Within HSE06 ΔSCF on r2SCAN+rVV10 geometries, a C atom (bonded to 3 H and Al, and to Hf of the surface) of intact adsorbed AlMe3 on a-HfO₂ (6.7 F/nm²) (0.84 nm⁻² coverage) (remark: its lab check passed, but had no case like this; one small patch, and a learned potential made the glass; the surface is metastable, as it has a lower form) is found to have a C 1s core ionization energy (relative to the vacuum level of the surface with no adsorbate, calibrated using one experimental peak) of 289.24 eV.